Simulation summary

Task: estimate the DFT-HSE06 result for interstitial oxygen in amorphous indium gallium oxide (In:Ga = 1:1) (at a site where it rests at charge 0 as a peroxide ion, with O bonded to Ga at 1.93 Å, and O bonded to Ga at 1.87 Å, Ga at 1.91 Å) (remark: a learned potential made the glass; not checked against measurements, and a related check on crystals missed; the RPA puts such levels lower in energy; one site in one model).
Answer: transition level below conduction band (0/-2) 0.99 eV

Q: What does DD-PBE0 give for a peroxide O-O bond arising from self-trapping of holes (net charge +2) in amorphous In-Ga-Zn-O with [In]:[Ga]:[Zn] = 1:2:1 (on atoms within a few Å of an O site at the top of the valence band, originally bonded to Ga at 1.92 Å, Zn at 1.92 Å, Zn at 1.95 Å, In at 2.41 Å) (remark: a learned potential made the glass; not checked against measurements, and a related check on crystals missed; one site in one model)?
A: The transition level below conduction band (+2/0) is 1.82 eV and the transition level above valence band (+2/0) is 1.82 eV.

Q: What does HSE06 (relaxed in HSE06) give for substitutional N at the O site in a-InGaZnO with In:Ga:Zn = 5:1:6 (at an O site originally bonded to Zn at 1.97 Å, In at 2.05 Å, In at 2.12 Å, Zn at 2.33 Å) (remark: a learned potential made the glass; not checked against measurements, and a related check on crystals missed; one site in one model)?
A: The transition level below conduction band (+1/0) is 0.62 eV, the transition level below conduction band (0/-1) is 0.72 eV, the transition level above valence band (+1/-1) is 1.55 eV, the transition level above valence band (+1/0) is 1.60 eV and the transition level above valence band (0/-1) is 1.50 eV.

Task: estimate the DD-PBE0 result for substitutional N at the O site in a-InGaZnO with In:Ga:Zn = 2:3:1 (at an O site originally bonded to Ga at 1.84 Å, Ga at 1.85 Å, In at 2.16 Å) (remark: a learned potential made the glass; not checked against measurements, and a related check on crystals missed; one site in one model).
Answer: transition level below conduction band (+1/-1) 1.82 eV and transition level above valence band (+1/-1) 1.93 eV